Simulation summary

[LDA] Ta2Co2Al (P4/mbm), +1.5% biaxial strain in the (001) plane (remark: doubtful): strain energy per atom = 5.112 meV atom⁻¹
[PET-MAD-S 1.6 (machine-learned potential)] trizinc diantimonide (C2/m, #12), under biaxial strain of -1.2% in the (010) plane: strain energy per atom = 2.015 meV atom⁻¹, average of the two in-plane principal stresses (tension taken as positive) = -1.071 GPa
[PBEsol] Fe3Si2W (P4/mmm, #123), under 3 GPa: mean density of states in a window of roughly ±0.2 eV centred on EF = 0.543 states/eV per atom
[mTASK] antiperovskite HLi3Se: theoretical lowest direct band-gap energy E_dir = 6.799 eV
[HSE06] tetragonal tungsten trioxide (P4/nmm, #129), shear strain of +4.5% between the [100] and [001] directions: theoretical lowest direct band-gap energy E_dir = 1.730 eV, strain energy per atom = 5.520 meV atom⁻¹, tangential stress = 2.818 GPa; vs lab value: unstrained WO3 (P21/c): smallest direct gap 3.5 eV (direct optical gap, photoelectrochemical)
[r2SCAN] Mo2Ni (I4/mcm): mean density of states in a window of roughly ±0.2 eV centred on EF = 0.993 states/eV per atom
[revTPSS] Fe2AlSe2 (I4/mmm): cell volume per atom = 17 Å³/atom
[HSE12] Co2NiPt2 (R3m, #160), with the lattice vectors of Co2NiAl2: theoretical bandgap energy = 0.0 eV
[PBEsol] LiRhSbY (F-43m, #216): lowest optical phonon frequency at Γ (imaginary shown as negative) = 136.8 cm^-1
[SCAN] NiP3Sn2 (Cm, #8): formation energy per atom = -0.1 eV atom⁻¹
[rev-vdW-DF2] Ti3TaSe8 (P-3m1): formation energy per atom = -1.1 eV atom⁻¹
[HSE06] CIn2Ta2 (R-3m, #166) (remark: doubtful: it includes the strain energy of another functional's geometry): formation energy per atom = -0.4 eV atom⁻¹
[r2SCAN+rVV10] NiSe4Y5 (I4/m, #87), under biaxial strain of +2.4% in the (001) plane: cell volume per atom = 25 Å³/atom
[PET-OMat-S (machine-learned potential)] CaFeO6Sb2 (R3, #146) (remark: without LO-TO splitting): ω_max(Γ) = 639 cm^-1
[PBEsol+SOC] rock salt uranium arsenide: theoretical bandgap energy = 0.0 eV; vs lab value: band gap 0 eV (a metal, no gap)
[HSE06] I4Li2Sn (P1, #1), ordered, space group P1, 38% unlike pairs (remark: doubtful: it includes the strain energy of another functional's geometry): energy relative to the ordered C2/m structure = 3.856 meV atom⁻¹